| compound | method | remark | result |
|---|---|---|---|
| trigonal Rb2PtC2(10-10) on top of trigonal BaMg2P2(0001) | r2SCAN+rVV10 | - | interface separation energy 0.27 J m⁻²; shortest film–substrate distance 2.95 Å; interfacial dipole shift -1.61 eV |
| trigonal HfS2(0001)/hexagonal LiNbO2(0001) | r2SCAN+rVV10 with HSE06 band edges | - | valence band step from LiNbO2 to HfS2 -1.77 eV; conduction band step from LiNbO2 to HfS2 -2.29 eV |
| P4/mmm TiAl(001) on Fm-3m YSb(100) | r2SCAN+rVV10 | - | interface separation energy 2.34 J m⁻²; shortest film–substrate distance 2.78 Å; work function of TiAl minus that of YSb 0.61 eV |
| monolayer HfS2 on a VS2 electrode | r2SCAN+rVV10 with HSE06 band edges | this method failed a lab check: a barrier's change between two contacts, against spectra | Schottky barrier to the conduction band 0.734 eV; Schottky barrier to the valence band 1.319 eV |